## Al₅P₄Sb [R3m]
PBEsol results
enthalpy of formation: -0.44 eV atom⁻¹

## CdF₆Si [R3̄]
SG4 results
enthalpy of formation: -2.75 eV atom⁻¹

## Hf₂N₃W [Immm]
PET-MAD-S 1.6 (machine-learned potential) results
enthalpy of formation: -1.23 eV atom⁻¹

## AgAu₂Ga₂Y [P3̄m1]
TM results
remark: doubtful: it includes the strain energy of another functional's geometry
enthalpy of formation: -0.50 eV atom⁻¹